DFT results

| Formula | System | Theory | Remark | ¹⁷O C_Q [MHz] |
|---|---|---|---|---|
| a-InGaZnO₄ model prepared by cooling at 270 K/ps | O atom (bonded to 2 Ga and 1 Zn at 1.81 to 2.02 Å), quenched sample no. 3, free of defects | LAK on r2SCAN geometries | such values missed their lab check; a learned potential made the glass | 5.02 |